First-principles data

We ran r2SCAN on Ti2IrNiSi2 (Pmn21) (biaxial ε_∥ = -1.5%, (100) plane) and found that its density of states within about 0.4 eV of the Fermi level is 0.603 states/eV per atom, its energy relative to the unstrained cell is 6.854 meV/atom and its mean in-plane stress, positive in tension is -5.170 GPa.
We ran r2SCAN on Zr4C3Si (P63/mmc) (remark: doubtful) and found that its density of states within about 0.4 eV of the Fermi level is 0.203 states/eV per atom.